optPBE-vdW run on Ca2Ir2GaAl (C2/c), Au substituting for Ir, 1 in 8 finished: density of states within about 0.4 eV of the Fermi level = 0.440 states/eV per atom
r²SCAN run on SnGe3 (R-3), (10-10) surface, 9.0 Å thick film finished: surface energy = 0.6 J/m²
GGA-PBEsol run on AgMg2Ca3 (C2/m), neutral Mg vacancy (V_Mg) (next to 2 Ag, 8 Ca and 4 Mg), 36-atom supercell finished: density of states within about 0.4 eV of the Fermi level = 0.805 states/eV per atom
r²SCAN run on Ir7Y4Ge6 (Im-3m), neutral antisite Ir on the Y sublattice (Ir_Y), 34-atom host supercell, chemical potentials taken from the elemental phases finished: formation energy = 4.6 eV
LDA run on NiCs2H4 (I4/mmm), (100) surface, 15.2 Å thick film finished: electron affinity = 2.2 eV
DD-PBE0 run on Y2RbCsSe4 (P-6m2), neutral Se vacancy (V_Se) (site 2 of 2), 32-atom supercell finished: calculated widest gap near the Fermi level = 1.992 eV, calculated gap between filled and empty levels = 0.935 eV, net spin moment of the cell = 0.000 μB, largest spin moment on one atom = 0.000 μB
PET-MAD-S 1.6+D3(BJ) (machine-learned potential) run on Mo2SSeTe2 (Cm) finished: volume = 22 Å³ per atom
PBE0 run on K7NaO4 (Imm2) finished: calculated band gap = 2.6 eV
HISS run on La2AgCu3As4 (P-4m2), neutral Cu vacancy (4-fold site), 30-atom cell finished: density of states within about 0.4 eV of the Fermi level = 0.122 states/eV per atom
GGA-PBEsol run on AuPt3La4 (Pm-3m), neutral antisite Au on the La sublattice (Au_La) (next to 2 Au and 4 Pt), 32-atom host supercell, chemical potentials taken from the elemental phases (remark: doubtful) finished: formation energy = 2.4 eV
GGA-PBEsol run on Pd8AuSn2 (Immm), (001) surface, 6.0 Å film finished: work function = 5.0 eV
r2SCAN+D3(BJ) run on ZnGeO3 ilmenite, Ag-on-Ge substitution (Ag_Ge), on 1 of 8 sublattice sites finished: net spin moment of the cell = 1 μB, largest spin moment on one atom = 0.386 μB
r²SCAN run on RhLaNP (P4/nmm), (100) surface, 3.9 Å thick film finished: electron affinity = 2.8 eV
r2SCAN+SOC run on ZnIr2Sc3 (P4/mmm), (110) surface, 6.7 Å thick film (remark: doubtful: it includes the strain energy of another functional's geometry) finished: surface energy = 1.7 J/m²
AM05 run on Cd3Mg3SSe5 (Cm), Bi-on-Mg substitution (Bi_Mg) (site 2 of 3), on 1 of 9 sublattice sites (remark: doubtful: it includes the strain energy of another functional's geometry) finished: substitution energy = 3.3 eV
WC run on awaruite (FeNi3), vanadium-on-Ni substitution, on 1 of 24 sublattice sites (remark: doubtful) finished: density of states within about 0.4 eV of the Fermi level = 0.912 states/eV per atom, spin polarisation near the Fermi level = -53.32 %, net spin moment of the cell = 34.38 μB, largest spin moment on one atom = 2.814 μB
HSE run on Zn6Zr3HfSc2 (I4mm) finished: volume = 18 Å³ per atom
HSE run on SnSi7C2 (Cm), neutral Li interstitial (Li_i), 30-atom supercell finished: density of states within about 0.4 eV of the Fermi level = 0.096 states/eV per atom
BEEF-vdW run on Mg2Sc3Pd4 (P-3m1) (remark: doubtful: it includes the strain energy of another functional's geometry) finished: formation energy = -0.7 eV per atom
r²SCAN run on LaSrSi4 (I-4m2), (100) surface, 6.6 Å thick film finished: calculated band gap = 0.0 eV
GGA-PBEsol run on AuY2P2O (C2/m), Cl-on-O substitution (Cl_O), on 1 of 6 sublattice sites finished: substitution energy = 3.3 eV
WC run on Cu2CdSiS4 (I-42m), (100) surface, 13.5 Å film finished: electron affinity = 5.1 eV
BLYP run on Bi3Ir4SbSe4 (R3) finished: mean electron effective mass = 0.31 electron masses
OFR2 run on Ni9Hf7Ti2 (Cm) (remark: doubtful: it includes the strain energy of another functional's geometry) finished: formation energy = -0.4 eV per atom